DFT results

crystal	system	method	remark	isotropic hyperfine coupling to arsenic-75 [MHz]	⁷⁵As anisotropic hyperfine constant b (A∥ = a + 2b) [MHz]
zinc-blende GaAs	(Se_As + V_Ga) complex, charge -1, spin 1/2, about Cs symmetry, nucleus: As with 4 Ga at 2.45 to 2.47 Å, 4.16 Å from the atom with the most spin, mean of 2 alike	PBEsol on HSE06 geometries	probably depends on the cell's size; the isotropic part lacks core polarization; in a test radical the isotropic part was over 25% off the all-electron value	6.95	8.42